Computed values

AsCd3I3 (Cm) / r²SCAN+rVV10 / V/N 37 Å³/atom